Simulation summary

Formula	Space group	Case	Method	Remark	Surface energy [J/m2]
triclinic BaCu2Sb2Se6(010) surface	P-1	slab thickness = 13.6 Å	r2SCAN	-	0.08
monoclinic Sc2Te3 (scandium sesquitelluride)	C2/m	(010) facet, slab thickness = 6.1 Å	r2SCAN	-	0.42
monoclinic Al2B2N3As(010) surface	Cm	slab thickness = 4.0 Å	r2SCAN	doubtful: a label or description may not fit the structure that was computed	1.07
monoclinic PbAl2TiO6(001) surface	C2/c	slab thickness = 8.3 Å	PBEsol	-	1.03
orthorhombic KBa2BiO5(100) surface	Immm	slab thickness = 8.6 Å	HSE06	-	0.49
cubic Sr2P(001) surface	Fd-3m	slab thickness = 9.3 Å	r2SCAN+D3(BJ)	-	0.51
tetragonal FePd2Au(110) surface	P4/mmm	slab thickness = 5.9 Å	HSE06	doubtful: it includes the strain energy of another functional's geometry	1.29
orthorhombic LaZn5Ga2(100) surface	Immm	slab thickness = 10.1 Å	HSE06	doubtful: it includes the strain energy of another functional's geometry	1.05
RuRh4Pt4	I4/mmm	(100) surface, 8.2 Å film	HSE06	doubtful: it includes the strain energy of another functional's geometry	2.27
monoclinic Tl2PdHgCl6(100) surface	C2/m	slab thickness = 10.3 Å	r2SCAN	-	0.12
tetragonal HfTiCu3(100) surface	P4/nmm	slab thickness = 7.9 Å	HSE06	doubtful: it includes the strain energy of another functional's geometry	2.10
tetragonal BaAg2BiAs(100) surface	P4/nmm	slab thickness = 7.0 Å	HSEsol	doubtful: it includes the strain energy of another functional's geometry	0.69